crystal, symmetry, case, theory, theoretical band-gap energy [eV]
MnS₆V₂, C2/m, "atomically thin sheet, 1 layer", r2SCAN+D3(BJ), 0.00
GaN₂NiTi₄, P-6m2, "(11-20) face, 5.9 Å film", PBEsol, 0.00